First-principles data

We ran r2SCAN+SOC on La2NH3 (C2/m, #12) and found that its r²SCAN energy gap with spin-orbit interaction is 1.82 eV.